Relaxed structures from a DFT study of an adlayer of C2H4 on Rh(100)

They can include metastable forms and reference structures, such as a clean host or a free molecule. Learned potentials proposed many of the starting structures, and made any amorphous part.

A slab (C12H24Rh80), relaxed in rev-vdW-DF2 with the first 48 atoms held:
116
Lattice="10.7803 0 0 0 10.7803 0 0 0 25" pbc="T T F"
Rh 0 0 6
Rh 2.695 0 6
Rh 5.39 0 6
Rh 8.085 0 6
Rh 0 2.695 6
Rh 2.695 2.695 6
Rh 5.39 2.695 6
Rh 8.085 2.695 6
Rh 0 5.39 6
Rh 2.695 5.39 6
Rh 5.39 5.39 6
Rh 8.085 5.39 6
Rh 0 8.085 6
Rh 2.695 8.085 6
Rh 5.39 8.085 6
Rh 8.085 8.085 6
Rh 1.347 1.347 7.906
Rh 4.043 1.347 7.906
Rh 6.738 1.347 7.906
Rh 9.433 1.347 7.906
Rh 1.347 4.043 7.906
Rh 4.043 4.043 7.906
Rh 6.738 4.043 7.906
Rh 9.433 4.043 7.906
Rh 1.347 6.738 7.906
Rh 4.043 6.738 7.906
Rh 6.738 6.738 7.906
Rh 9.433 6.738 7.906
Rh 1.347 9.433 7.906
Rh 4.043 9.433 7.906
Rh 6.738 9.433 7.906
Rh 9.433 9.433 7.906
Rh 0 0 9.811
Rh 2.695 0 9.811
Rh 5.39 0 9.811
Rh 8.085 0 9.811
Rh 0 2.695 9.811
Rh 2.695 2.695 9.811
Rh 5.39 2.695 9.811
Rh 8.085 2.695 9.811
Rh 0 5.39 9.811
Rh 2.695 5.39 9.811
Rh 5.39 5.39 9.811
Rh 8.085 5.39 9.811
Rh 0 8.085 9.811
Rh 2.695 8.085 9.811
Rh 5.39 8.085 9.811
Rh 8.085 8.085 9.811
Rh 1.35 1.34 11.708
Rh 4.051 1.349 11.713
Rh 6.741 1.341 11.706
Rh 9.442 1.347 11.714
Rh 1.349 4.043 11.73
Rh 6.738 4.044 11.729
Rh 1.359 9.433 11.735
Rh 4.048 9.421 11.741
Rh 6.748 9.432 11.735
Rh 9.438 9.421 11.742
Rh 9.426 4.05 11.751
Rh 4.035 4.052 11.752
Rh 4.031 6.728 11.757
Rh 9.421 6.728 11.755
Rh 1.34 6.767 11.757
Rh 6.731 6.767 11.757
Rh 0.014 0.017 13.525
Rh 5.403 0.016 13.519
Rh 0.004 2.683 13.521
Rh 5.395 2.684 13.519
Rh 2.718 0.041 13.603
Rh 8.102 0.041 13.603
Rh 2.704 2.655 13.593
Rh 8.091 2.654 13.592
Rh 0.018 5.353 13.597
Rh 2.642 5.386 13.619
Rh 5.411 5.355 13.6
Rh 8.035 5.385 13.615
Rh 2.682 8.088 13.575
Rh 8.071 8.087 13.576
Rh 0.022 8.094 13.696
Rh 5.411 8.099 13.698
C 2.856 0.604 15.642
C 8.196 0.604 15.645
C 2.804 2.065 15.63
C 8.164 2.064 15.63
C 0.554 4.983 15.614
C 5.968 5.018 15.62
C 1.964 5.371 15.643
C 7.387 5.373 15.645
C 4.202 8.096 15.564
C 9.612 8.116 15.559
H 8.71 8.754 15.629
C 5.497 8.673 15.73
C 0.098 8.759 15.703
H 3.335 8.774 15.653
H 0.351 3.924 15.836
H 0.134 9.851 15.822
H 5.74 3.966 15.856
H 4.029 7.091 15.943
H 5.583 9.756 15.882
H 3.808 0.179 15.991
H 9.132 0.164 16.017
H 7.25 2.515 16.04
H 3.716 2.573 15.98
H 9.08 2.56 15.989
H 2.136 6.385 16.023
H 7.587 6.382 16.024
H 9.485 7.118 15.972
H 1.987 0.104 16.091
H 7.309 0.118 16.075
H 1.887 2.502 16.051
H 2.673 4.644 16.06
H 8.08 4.628 16.058
H 10.632 5.64 16.145
H 5.285 5.699 16.146
H 6.275 8.097 16.243
H 0.905 8.24 16.23

A slab (C12H24Rh80), relaxed in rev-vdW-DF2 with the first 48 atoms held:
116
Lattice="10.7803 0 0 0 10.7803 0 0 0 25" pbc="T T F"
Rh 0 0 6
Rh 2.695 0 6
Rh 5.39 0 6
Rh 8.085 0 6
Rh 0 2.695 6
Rh 2.695 2.695 6
Rh 5.39 2.695 6
Rh 8.085 2.695 6
Rh 0 5.39 6
Rh 2.695 5.39 6
Rh 5.39 5.39 6
Rh 8.085 5.39 6
Rh 0 8.085 6
Rh 2.695 8.085 6
Rh 5.39 8.085 6
Rh 8.085 8.085 6
Rh 1.347 1.347 7.906
Rh 4.043 1.347 7.906
Rh 6.738 1.347 7.906
Rh 9.433 1.347 7.906
Rh 1.347 4.043 7.906
Rh 4.043 4.043 7.906
Rh 6.738 4.043 7.906
Rh 9.433 4.043 7.906
Rh 1.347 6.738 7.906
Rh 4.043 6.738 7.906
Rh 6.738 6.738 7.906
Rh 9.433 6.738 7.906
Rh 1.347 9.433 7.906
Rh 4.043 9.433 7.906
Rh 6.738 9.433 7.906
Rh 9.433 9.433 7.906
Rh 0 0 9.811
Rh 2.695 0 9.811
Rh 5.39 0 9.811
Rh 8.085 0 9.811
Rh 0 2.695 9.811
Rh 2.695 2.695 9.811
Rh 5.39 2.695 9.811
Rh 8.085 2.695 9.811
Rh 0 5.39 9.811
Rh 2.695 5.39 9.811
Rh 5.39 5.39 9.811
Rh 8.085 5.39 9.811
Rh 0 8.085 9.811
Rh 2.695 8.085 9.811
Rh 5.39 8.085 9.811
Rh 8.085 8.085 9.811
Rh 1.341 1.345 11.71
Rh 4.049 1.35 11.71
Rh 9.438 1.345 11.709
Rh 6.732 1.35 11.709
Rh 4.033 4.043 11.73
Rh 9.427 4.044 11.733
Rh 1.344 4.053 11.734
Rh 6.735 4.054 11.736
Rh 1.357 9.432 11.73
Rh 4.046 9.422 11.734
Rh 6.744 9.432 11.733
Rh 9.435 9.421 11.736
Rh 4.042 6.712 11.755
Rh 9.43 6.712 11.755
Rh 1.349 6.763 11.755
Rh 6.741 6.764 11.755
Rh 0.005 0.019 13.53
Rh 5.393 0.018 13.518
Rh 5.385 2.675 13.53
Rh 10.777 2.677 13.518
Rh 2.7 0.04 13.598
Rh 8.077 0.042 13.599
Rh 2.69 2.654 13.599
Rh 8.093 2.653 13.598
Rh 2.714 5.386 13.577
Rh 8.107 5.387 13.581
Rh 2.676 8.09 13.576
Rh 8.064 8.088 13.581
Rh 5.372 5.377 13.678
Rh 10.762 5.366 13.686
Rh 0.019 8.099 13.678
Rh 5.408 8.108 13.687
C 1.218 5.442 15.521
C 6.592 5.369 15.508
C 4.173 8.032 15.521
C 9.58 8.105 15.508
C 2.693 0.615 15.638
C 7.999 0.619 15.637
C 2.7 2.08 15.639
C 8.172 2.075 15.636
C 5.429 4.538 15.622
H 7.577 4.849 15.564
H 2.176 4.878 15.598
H 3.215 8.595 15.597
H 8.594 8.626 15.565
C 10.742 8.936 15.622
H 5.566 3.445 15.694
C 0.021 4.674 15.683
C 5.37 8.8 15.684
H 10.606 10.029 15.695
H 0.105 3.585 15.801
H 5.286 9.889 15.802
H 1.265 6.447 15.943
H 4.126 7.027 15.944
H 3.598 0.147 16.05
H 1.778 0.153 16.033
H 7.018 0.275 15.992
H 9.152 2.419 15.991
H 3.616 2.54 16.033
H 6.593 6.348 15.989
H 9.578 7.126 15.989
H 8.819 0.049 16.094
H 1.796 2.547 16.052
H 7.351 2.645 16.094
H 4.565 4.89 16.195
H 9.956 5.094 16.237
H 6.216 8.38 16.238
H 0.827 8.584 16.195

A slab (C12H24Rh80), relaxed in rev-vdW-DF2 with the first 48 atoms held:
116
Lattice="10.7803 0 0 0 10.7803 0 0 0 25" pbc="T T F"
Rh 0 0 6
Rh 2.695 0 6
Rh 5.39 0 6
Rh 8.085 0 6
Rh 0 2.695 6
Rh 2.695 2.695 6
Rh 5.39 2.695 6
Rh 8.085 2.695 6
Rh 0 5.39 6
Rh 2.695 5.39 6
Rh 5.39 5.39 6
Rh 8.085 5.39 6
Rh 0 8.085 6
Rh 2.695 8.085 6
Rh 5.39 8.085 6
Rh 8.085 8.085 6
Rh 1.347 1.347 7.906
Rh 4.043 1.347 7.906
Rh 6.738 1.347 7.906
Rh 9.433 1.347 7.906
Rh 1.347 4.043 7.906
Rh 4.043 4.043 7.906
Rh 6.738 4.043 7.906
Rh 9.433 4.043 7.906
Rh 1.347 6.738 7.906
Rh 4.043 6.738 7.906
Rh 6.738 6.738 7.906
Rh 9.433 6.738 7.906
Rh 1.347 9.433 7.906
Rh 4.043 9.433 7.906
Rh 6.738 9.433 7.906
Rh 9.433 9.433 7.906
Rh 0 0 9.811
Rh 2.695 0 9.811
Rh 5.39 0 9.811
Rh 8.085 0 9.811
Rh 0 2.695 9.811
Rh 2.695 2.695 9.811
Rh 5.39 2.695 9.811
Rh 8.085 2.695 9.811
Rh 0 5.39 9.811
Rh 2.695 5.39 9.811
Rh 5.39 5.39 9.811
Rh 8.085 5.39 9.811
Rh 0 8.085 9.811
Rh 2.695 8.085 9.811
Rh 5.39 8.085 9.811
Rh 8.085 8.085 9.811
Rh 1.351 1.341 11.706
Rh 4.052 1.347 11.714
Rh 6.74 1.34 11.708
Rh 9.441 1.348 11.713
Rh 1.348 4.043 11.729
Rh 6.739 4.043 11.73
Rh 1.357 9.431 11.736
Rh 4.048 9.421 11.742
Rh 6.749 9.433 11.735
Rh 9.438 9.421 11.741
Rh 4.036 4.05 11.751
Rh 9.426 4.052 11.752
Rh 4.031 6.728 11.755
Rh 9.421 6.728 11.758
Rh 1.341 6.766 11.757
Rh 6.73 6.767 11.757
Rh 0.013 0.016 13.519
Rh 5.404 0.017 13.524
Rh 0.005 2.684 13.519
Rh 5.395 2.683 13.521
Rh 2.713 0.04 13.603
Rh 8.108 0.04 13.602
Rh 2.701 2.654 13.592
Rh 8.094 2.654 13.593
Rh 0.021 5.355 13.601
Rh 2.645 5.385 13.615
Rh 5.408 5.353 13.596
Rh 8.032 5.385 13.619
Rh 2.682 8.087 13.576
Rh 8.072 8.087 13.574
Rh 0.021 8.099 13.699
Rh 5.413 8.095 13.698
C 2.809 0.603 15.644
C 8.252 0.601 15.641
C 2.777 2.064 15.63
C 8.194 2.062 15.63
C 0.582 5.018 15.62
C 5.944 4.981 15.613
C 2.001 5.371 15.645
C 7.354 5.369 15.643
C 4.225 8.117 15.564
C 9.592 8.092 15.566
H 3.326 8.757 15.636
C 0.111 8.661 15.735
C 5.494 8.756 15.706
H 8.728 8.773 15.657
H 5.741 3.921 15.834
H 5.536 9.847 15.826
H 0.353 3.967 15.857
H 9.415 7.086 15.938
H 0.204 9.742 15.89
H 3.745 0.163 16.016
H 9.207 0.18 15.988
H 1.862 2.514 16.04
H 3.692 2.56 15.988
H 9.104 2.573 15.98
H 2.203 6.38 16.024
H 7.524 6.383 16.023
H 4.096 7.118 15.974
H 1.923 0.117 16.075
H 7.386 0.097 16.093
H 7.275 2.494 16.05
H 2.693 4.626 16.059
H 8.063 4.641 16.061
H 5.242 5.638 16.143
H 10.68 5.701 16.145
H 0.885 8.077 16.244
H 6.301 8.232 16.231

A slab (C12H24Rh80), relaxed in rev-vdW-DF2 with the first 48 atoms held:
116
Lattice="10.7803 0 0 0 10.7803 0 0 0 25" pbc="T T F"
Rh 0 0 6
Rh 2.695 0 6
Rh 5.39 0 6
Rh 8.085 0 6
Rh 0 2.695 6
Rh 2.695 2.695 6
Rh 5.39 2.695 6
Rh 8.085 2.695 6
Rh 0 5.39 6
Rh 2.695 5.39 6
Rh 5.39 5.39 6
Rh 8.085 5.39 6
Rh 0 8.085 6
Rh 2.695 8.085 6
Rh 5.39 8.085 6
Rh 8.085 8.085 6
Rh 1.347 1.347 7.906
Rh 4.043 1.347 7.906
Rh 6.738 1.347 7.906
Rh 9.433 1.347 7.906
Rh 1.347 4.043 7.906
Rh 4.043 4.043 7.906
Rh 6.738 4.043 7.906
Rh 9.433 4.043 7.906
Rh 1.347 6.738 7.906
Rh 4.043 6.738 7.906
Rh 6.738 6.738 7.906
Rh 9.433 6.738 7.906
Rh 1.347 9.433 7.906
Rh 4.043 9.433 7.906
Rh 6.738 9.433 7.906
Rh 9.433 9.433 7.906
Rh 0 0 9.811
Rh 2.695 0 9.811
Rh 5.39 0 9.811
Rh 8.085 0 9.811
Rh 0 2.695 9.811
Rh 2.695 2.695 9.811
Rh 5.39 2.695 9.811
Rh 8.085 2.695 9.811
Rh 0 5.39 9.811
Rh 2.695 5.39 9.811
Rh 5.39 5.39 9.811
Rh 8.085 5.39 9.811
Rh 0 8.085 9.811
Rh 2.695 8.085 9.811
Rh 5.39 8.085 9.811
Rh 8.085 8.085 9.811
Rh 1.348 1.343 11.705
Rh 6.727 1.344 11.726
Rh 4.054 1.351 11.726
Rh 9.432 1.352 11.705
Rh 1.351 4.041 11.727
Rh 4.031 4.042 11.748
Rh 9.42 4.047 11.727
Rh 6.728 4.056 11.748
Rh 1.367 6.747 11.741
Rh 9.414 6.729 11.741
Rh 1.361 9.429 11.727
Rh 4.052 9.419 11.748
Rh 6.75 9.434 11.749
Rh 9.429 9.435 11.727
Rh 4.052 6.71 11.758
Rh 6.728 6.766 11.758
Rh 0.004 0.001 13.509
Rh 10.776 2.694 13.509
Rh 2.672 0.033 13.596
Rh 5.398 0.025 13.566
Rh 8.102 0.048 13.604
Rh 2.678 2.648 13.603
Rh 5.383 2.67 13.565
Rh 8.108 2.663 13.595
Rh 0.006 5.369 13.578
Rh 2.642 5.38 13.622
Rh 8.108 5.399 13.581
Rh 2.673 8.076 13.582
Rh 8.139 8.096 13.623
Rh 10.775 8.107 13.577
Rh 5.369 5.39 13.677
Rh 5.413 8.085 13.675
C 6.542 5.321 15.508
C 4.241 8.155 15.507
C 2.433 0.552 15.633
C 8.217 0.688 15.632
C 2.567 2.009 15.632
C 8.347 2.146 15.633
H 5.679 3.309 15.615
C 5.448 4.395 15.56
H 7.57 4.887 15.559
C 0.465 5.068 15.613
C 1.889 5.401 15.633
C 8.893 8.073 15.633
C 10.318 8.408 15.612
H 3.211 8.586 15.557
C 5.333 9.083 15.557
H 5.098 10.169 15.612
H 1.438 0.177 15.917
H 9.341 2.523 15.917
H 0.225 4.027 15.873
H 10.557 9.45 15.871
H 9.102 0.143 15.989
H 1.684 2.556 15.99
H 6.46 6.275 16.035
H 2.118 6.41 16.003
H 8.666 7.064 16.001
H 4.326 7.202 16.035
H 7.283 0.305 16.067
H 3.503 2.389 16.064
H 7.544 2.698 16.14
H 2.546 4.637 16.07
H 4.553 4.653 16.133
H 10.553 5.765 16.106
H 0.23 7.712 16.105
H 6.228 8.828 16.13
H 8.236 8.836 16.071
H 3.234 10.778 16.14

A slab (C14H28Rh80), relaxed in rev-vdW-DF2 with the first 48 atoms held:
122
Lattice="10.7803 0 0 0 10.7803 0 0 0 25" pbc="T T F"
Rh 0 0 6
Rh 2.695 0 6
Rh 5.39 0 6
Rh 8.085 0 6
Rh 0 2.695 6
Rh 2.695 2.695 6
Rh 5.39 2.695 6
Rh 8.085 2.695 6
Rh 0 5.39 6
Rh 2.695 5.39 6
Rh 5.39 5.39 6
Rh 8.085 5.39 6
Rh 0 8.085 6
Rh 2.695 8.085 6
Rh 5.39 8.085 6
Rh 8.085 8.085 6
Rh 1.347 1.347 7.906
Rh 4.043 1.347 7.906
Rh 6.738 1.347 7.906
Rh 9.433 1.347 7.906
Rh 1.347 4.043 7.906
Rh 4.043 4.043 7.906
Rh 6.738 4.043 7.906
Rh 9.433 4.043 7.906
Rh 1.347 6.738 7.906
Rh 4.043 6.738 7.906
Rh 6.738 6.738 7.906
Rh 9.433 6.738 7.906
Rh 1.347 9.433 7.906
Rh 4.043 9.433 7.906
Rh 6.738 9.433 7.906
Rh 9.433 9.433 7.906
Rh 0 0 9.811
Rh 2.695 0 9.811
Rh 5.39 0 9.811
Rh 8.085 0 9.811
Rh 0 2.695 9.811
Rh 2.695 2.695 9.811
Rh 5.39 2.695 9.811
Rh 8.085 2.695 9.811
Rh 0 5.39 9.811
Rh 2.695 5.39 9.811
Rh 5.39 5.39 9.811
Rh 8.085 5.39 9.811
Rh 0 8.085 9.811
Rh 2.695 8.085 9.811
Rh 5.39 8.085 9.811
Rh 8.085 8.085 9.811
Rh 1.361 1.341 11.729
Rh 9.427 1.349 11.715
Rh 4.041 1.359 11.726
Rh 6.732 1.353 11.73
Rh 1.364 4.037 11.732
Rh 4.054 4.049 11.746
Rh 9.454 4.027 11.72
Rh 6.739 4.051 11.718
Rh 6.738 6.737 11.732
Rh 9.441 6.727 11.72
Rh 1.342 9.426 11.749
Rh 6.729 9.43 11.738
Rh 9.423 9.446 11.725
Rh 1.351 6.73 11.764
Rh 4.026 6.737 11.762
Rh 4.06 9.439 11.76
Rh 8.096 0.002 13.535
Rh 2.711 2.69 13.548
Rh 0.016 5.379 13.54
Rh 10.747 0.009 13.581
Rh 0.037 2.621 13.601
Rh 5.395 2.75 13.569
Rh 8.101 2.736 13.588
Rh 5.438 5.42 13.609
Rh 8.134 5.364 13.574
Rh 2.654 8.124 13.62
Rh 5.386 8.056 13.608
Rh 8.091 8.089 13.564
Rh 10.716 8.073 13.61
Rh 2.724 10.766 13.595
Rh 5.396 0.015 13.667
Rh 2.693 5.406 13.706
C 5.428 1.362 15.446
H 5.894 2.377 15.502
H 10.053 4.597 15.505
C 8.949 4.731 15.453
C 6.347 0.264 15.559
H 7.42 0.528 15.608
C 10.512 0.521 15.617
C 0.293 1.868 15.596
C 8.205 3.471 15.582
C 2.779 4.184 15.597
C 5.694 6.021 15.635
C 5.444 7.461 15.643
C 9.98 7.949 15.625
C 8.537 8.118 15.614
C 2.364 8.837 15.615
C 2.946 10.167 15.621
H 1.36 1.852 15.837
H 2 3.447 15.773
C 2.411 5.546 15.793
H 1.308 8.802 15.845
H 9.462 0.444 15.925
H 3.786 3.867 15.873
H 6.707 5.728 15.918
H 3.994 10.172 15.927
H 4.47 1.317 15.963
H 7.208 3.625 16.011
H 10.342 6.969 15.962
H 7.951 7.293 16.026
H 4.478 7.758 16.045
H 6.239 8.095 16.041
H 8.188 9.093 15.98
H 2.373 0.191 16.107
H 8.705 2.619 16.064
H 4.953 5.396 16.146
H 8.649 5.559 16.11
H 1.376 5.787 16.057
H 10.494 8.769 16.13
H 0.35 10.542 16.11
H 10.552 2.655 16.159
H 3.142 6.226 16.227
H 2.895 8.066 16.177
H 6.093 10.183 16.185

A slab (C14H28Rh80), relaxed in rev-vdW-DF2 with the first 48 atoms held:
122
Lattice="10.7803 0 0 0 10.7803 0 0 0 25" pbc="T T F"
Rh 0 0 6
Rh 2.695 0 6
Rh 5.39 0 6
Rh 8.085 0 6
Rh 0 2.695 6
Rh 2.695 2.695 6
Rh 5.39 2.695 6
Rh 8.085 2.695 6
Rh 0 5.39 6
Rh 2.695 5.39 6
Rh 5.39 5.39 6
Rh 8.085 5.39 6
Rh 0 8.085 6
Rh 2.695 8.085 6
Rh 5.39 8.085 6
Rh 8.085 8.085 6
Rh 1.347 1.347 7.906
Rh 4.043 1.347 7.906
Rh 6.738 1.347 7.906
Rh 9.433 1.347 7.906
Rh 1.347 4.043 7.906
Rh 4.043 4.043 7.906
Rh 6.738 4.043 7.906
Rh 9.433 4.043 7.906
Rh 1.347 6.738 7.906
Rh 4.043 6.738 7.906
Rh 6.738 6.738 7.906
Rh 9.433 6.738 7.906
Rh 1.347 9.433 7.906
Rh 4.043 9.433 7.906
Rh 6.738 9.433 7.906
Rh 9.433 9.433 7.906
Rh 0 0 9.811
Rh 2.695 0 9.811
Rh 5.39 0 9.811
Rh 8.085 0 9.811
Rh 0 2.695 9.811
Rh 2.695 2.695 9.811
Rh 5.39 2.695 9.811
Rh 8.085 2.695 9.811
Rh 0 5.39 9.811
Rh 2.695 5.39 9.811
Rh 5.39 5.39 9.811
Rh 8.085 5.39 9.811
Rh 0 8.085 9.811
Rh 2.695 8.085 9.811
Rh 5.39 8.085 9.811
Rh 8.085 8.085 9.811
Rh 4.069 1.337 11.734
Rh 6.729 1.33 11.738
Rh 1.353 1.364 11.703
Rh 9.433 1.354 11.706
Rh 1.354 4.05 11.721
Rh 4.05 4.045 11.737
Rh 6.737 4.051 11.734
Rh 9.419 4.059 11.714
Rh 1.351 6.734 11.714
Rh 4.04 6.743 11.742
Rh 1.349 9.449 11.721
Rh 6.731 6.733 11.751
Rh 9.438 6.724 11.76
Rh 4.044 9.434 11.752
Rh 6.748 9.415 11.772
Rh 9.418 9.415 11.75
Rh 0.008 0.006 13.503
Rh 5.398 2.686 13.541
Rh 10.778 2.676 13.527
Rh 2.704 5.403 13.538
Rh 8.14 0.038 13.607
Rh 2.66 0.051 13.594
Rh 2.707 2.667 13.594
Rh 8.085 2.68 13.572
Rh 8.08 5.378 13.553
Rh 0.037 8.099 13.573
Rh 2.653 8.098 13.597
Rh 5.376 8.055 13.565
Rh 5.414 0.014 13.696
Rh 0.005 5.403 13.663
Rh 5.362 5.406 13.727
Rh 8.095 8.093 13.733
C 10.673 4.206 15.441
C 8.804 0.754 15.519
H 0.111 3.106 15.488
C 5.113 9.504 15.498
C 2.352 0.714 15.6
H 9.905 0.792 15.618
C 2.679 2.141 15.638
C 8.173 2.076 15.594
C 5.712 4.416 15.637
H 1.999 4.684 15.577
C 0.985 5.114 15.56
C 8.197 6.923 15.641
C 2.048 8.14 15.631
C 0.603 8.336 15.594
H 5.779 8.648 15.683
H 4.077 9.284 15.696
C 5.598 0.03 15.797
H 5.264 3.418 15.759
C 4.886 5.559 15.802
H 9.124 6.365 15.792
C 8.238 8.332 15.831
H 1.307 0.488 15.857
H 6.766 4.443 15.918
H 7.29 6.4 15.938
H 0.293 9.351 15.88
H 7.149 2.067 15.982
H 3.678 2.368 16.032
H 9.741 4.437 15.962
H 3.825 5.421 16.024
H 2.406 7.181 16.023
H 3.041 0.06 16.146
H 6.619 0.139 16.147
H 1.927 2.785 16.108
H 8.761 2.871 16.067
H 10.762 7.578 16.086
H 9.175 8.806 16.105
H 2.568 8.971 16.11
H 4.908 0.759 16.229
H 0.868 5.983 16.204
H 5.297 6.479 16.228
H 8.403 10.741 16.16
H 7.371 8.83 16.264

A slab (C14H28Rh80), relaxed in rev-vdW-DF2 with the first 48 atoms held:
122
Lattice="10.7803 0 0 0 10.7803 0 0 0 25" pbc="T T F"
Rh 0 0 6
Rh 2.695 0 6
Rh 5.39 0 6
Rh 8.085 0 6
Rh 0 2.695 6
Rh 2.695 2.695 6
Rh 5.39 2.695 6
Rh 8.085 2.695 6
Rh 0 5.39 6
Rh 2.695 5.39 6
Rh 5.39 5.39 6
Rh 8.085 5.39 6
Rh 0 8.085 6
Rh 2.695 8.085 6
Rh 5.39 8.085 6
Rh 8.085 8.085 6
Rh 1.347 1.347 7.906
Rh 4.043 1.347 7.906
Rh 6.738 1.347 7.906
Rh 9.433 1.347 7.906
Rh 1.347 4.043 7.906
Rh 4.043 4.043 7.906
Rh 6.738 4.043 7.906
Rh 9.433 4.043 7.906
Rh 1.347 6.738 7.906
Rh 4.043 6.738 7.906
Rh 6.738 6.738 7.906
Rh 9.433 6.738 7.906
Rh 1.347 9.433 7.906
Rh 4.043 9.433 7.906
Rh 6.738 9.433 7.906
Rh 9.433 9.433 7.906
Rh 0 0 9.811
Rh 2.695 0 9.811
Rh 5.39 0 9.811
Rh 8.085 0 9.811
Rh 0 2.695 9.811
Rh 2.695 2.695 9.811
Rh 5.39 2.695 9.811
Rh 8.085 2.695 9.811
Rh 0 5.39 9.811
Rh 2.695 5.39 9.811
Rh 5.39 5.39 9.811
Rh 8.085 5.39 9.811
Rh 0 8.085 9.811
Rh 2.695 8.085 9.811
Rh 5.39 8.085 9.811
Rh 8.085 8.085 9.811
Rh 4.057 1.347 11.726
Rh 1.346 1.356 11.711
Rh 6.739 1.358 11.731
Rh 9.436 1.361 11.72
Rh 1.365 4.033 11.721
Rh 4.063 4.045 11.738
Rh 9.424 4.049 11.735
Rh 1.357 6.731 11.717
Rh 9.431 6.734 11.733
Rh 1.344 9.449 11.722
Rh 4.036 9.425 11.749
Rh 6.738 9.417 11.749
Rh 9.424 9.428 11.738
Rh 6.748 4.054 11.761
Rh 4.044 6.734 11.768
Rh 6.713 6.731 11.766
Rh 0.005 0.01 13.524
Rh 5.407 2.693 13.547
Rh 2.664 0.023 13.579
Rh 8.128 0.018 13.576
Rh 2.73 2.636 13.588
Rh 0.012 2.745 13.595
Rh 8.09 2.654 13.612
Rh 0.046 5.382 13.567
Rh 2.711 5.387 13.551
Rh 8.13 5.423 13.616
Rh 8.08 8.048 13.61
Rh 0.01 8.098 13.562
Rh 2.633 8.085 13.608
Rh 5.352 8.137 13.635
Rh 5.419 10.776 13.584
Rh 5.384 5.414 13.731
C 0.948 4.818 15.424
C 8.791 0.564 15.525
H 2.054 4.657 15.475
C 2.385 0.601 15.599
C 8.064 1.836 15.598
C 2.972 1.939 15.588
C 0.172 3.579 15.551
C 8.424 6.046 15.636
C 8.165 7.484 15.65
C 1.912 8.027 15.626
C 0.469 8.196 15.61
C 5.107 8.962 15.618
C 5.567 10.34 15.637
H 9.883 0.673 15.655
C 5.393 4.323 15.668
H 4.04 1.919 15.828
H 4.571 3.63 15.823
C 5.112 5.705 15.819
H 1.324 0.553 15.882
H 7.027 1.745 15.939
H 6.379 3.945 15.941
H 9.444 5.76 15.906
H 4.061 8.825 15.863
H 0.645 2.71 16.029
H 9.963 3.762 15.98
H 2.27 7.056 15.988
H 10.667 7.377 16.041
H 8.953 8.134 16.035
H 0.11 9.178 15.951
H 6.594 10.465 15.981
H 4.901 0.306 16.087
H 8.58 2.669 16.095
H 7.688 5.413 16.146
H 0.67 5.654 16.079
H 4.095 6.026 16.056
H 7.201 7.77 16.063
H 2.433 8.857 16.104
H 8.423 10.484 16.104
H 2.971 10.612 16.118
H 2.463 2.73 16.155
H 5.885 6.355 16.222
H 5.72 8.25 16.172

A slab (C14H28Rh80), relaxed in rev-vdW-DF2 with the first 48 atoms held:
122
Lattice="10.7803 0 0 0 10.7803 0 0 0 25" pbc="T T F"
Rh 0 0 6
Rh 2.695 0 6
Rh 5.39 0 6
Rh 8.085 0 6
Rh 0 2.695 6
Rh 2.695 2.695 6
Rh 5.39 2.695 6
Rh 8.085 2.695 6
Rh 0 5.39 6
Rh 2.695 5.39 6
Rh 5.39 5.39 6
Rh 8.085 5.39 6
Rh 0 8.085 6
Rh 2.695 8.085 6
Rh 5.39 8.085 6
Rh 8.085 8.085 6
Rh 1.347 1.347 7.906
Rh 4.043 1.347 7.906
Rh 6.738 1.347 7.906
Rh 9.433 1.347 7.906
Rh 1.347 4.043 7.906
Rh 4.043 4.043 7.906
Rh 6.738 4.043 7.906
Rh 9.433 4.043 7.906
Rh 1.347 6.738 7.906
Rh 4.043 6.738 7.906
Rh 6.738 6.738 7.906
Rh 9.433 6.738 7.906
Rh 1.347 9.433 7.906
Rh 4.043 9.433 7.906
Rh 6.738 9.433 7.906
Rh 9.433 9.433 7.906
Rh 0 0 9.811
Rh 2.695 0 9.811
Rh 5.39 0 9.811
Rh 8.085 0 9.811
Rh 0 2.695 9.811
Rh 2.695 2.695 9.811
Rh 5.39 2.695 9.811
Rh 8.085 2.695 9.811
Rh 0 5.39 9.811
Rh 2.695 5.39 9.811
Rh 5.39 5.39 9.811
Rh 8.085 5.39 9.811
Rh 0 8.085 9.811
Rh 2.695 8.085 9.811
Rh 5.39 8.085 9.811
Rh 8.085 8.085 9.811
Rh 1.349 1.345 11.723
Rh 4.046 1.355 11.717
Rh 6.736 1.35 11.697
Rh 9.437 1.352 11.693
Rh 6.729 4.064 11.732
Rh 9.443 4.058 11.721
Rh 9.43 6.731 11.737
Rh 4.039 9.432 11.74
Rh 6.721 9.409 11.728
Rh 9.432 9.438 11.724
Rh 1.349 4.045 11.757
Rh 4.043 4.033 11.759
Rh 1.335 6.732 11.771
Rh 4.054 6.71 11.753
Rh 6.733 6.744 11.76
Rh 1.345 9.434 11.768
Rh 8.09 2.733 13.491
Rh 2.694 5.379 13.547
Rh 8.089 5.404 13.545
Rh 8.093 10.762 13.516
Rh 2.729 0.036 13.596
Rh 5.427 0.011 13.564
Rh 10.745 0.04 13.589
Rh 2.682 2.66 13.616
Rh 5.44 2.651 13.598
Rh 10.743 2.669 13.57
Rh 2.706 8.068 13.588
Rh 5.335 8.098 13.631
Rh 8.12 8.103 13.609
Rh 10.743 8.109 13.612
Rh 5.375 5.364 13.727
Rh 10.773 5.378 13.73
C 6.488 0.521 15.341
H 7.613 0.461 15.383
C 6.037 1.912 15.513
C 10.014 2.113 15.488
C 2.937 0.622 15.628
C 10.33 0.693 15.576
C 2.626 2.049 15.649
H 8.931 2.331 15.595
C 3.123 7.975 15.642
C 4.549 8.29 15.632
C 8.738 8.347 15.636
C 9.984 5.204 15.745
C 6.399 5.367 15.676
C 10.204 8.334 15.652
H 6.815 2.619 15.841
H 7.143 4.579 15.829
C 5.024 5.038 15.807
C 0.623 5.189 15.779
H 9.508 0.053 15.914
H 3.954 0.361 15.932
H 9.428 4.288 15.918
H 4.771 9.315 15.931
H 1.628 2.288 16.018
H 4.744 4.012 16.028
H 1.164 4.261 15.966
H 6.734 6.364 15.962
H 2.861 6.962 15.97
H 8.264 9.284 15.954
H 10.694 9.252 15.973
H 0.466 0.475 16.134
H 3.377 2.715 16.092
H 10.591 2.777 16.142
H 1.155 6.082 16.113
H 9.452 6.093 16.064
H 8.249 7.493 16.123
H 10.676 7.472 16.123
H 5.216 7.574 16.127
H 2.447 8.727 16.066
H 6.113 10.549 16.051
H 2.203 10.733 16.095
H 5.153 2.003 16.155
H 4.328 5.777 16.204
